DFT results

Compound  Case  Theory  Remark  Core-level Cu 2p3/2 binding energy (from the Fermi level, calibrated to one measured line) [eV]  Core-level Cu 2p3/2 binding-energy shift (relative to the substrate's own line) [eV]
clean Cu(111) surface  surface Cu atom (bonded to 9 Cu, and to Co of the adsorbate; level with the adsorbate-free surface's top heavy atom; one of 3 alike) beside the adsorbed product of the step Co(C5H5)(CO)* → Co(C5H5)* + CO* (earlier: CoCp(CO)2 dissociates at its bond to CO), coverage 1.14 per nm²  PBEsol ΔSCF on r²SCAN+rVV10 geometries  its lab check passed, but had no case like this; may be in another magnetic state; the product may have lower forms  932.61  -0.20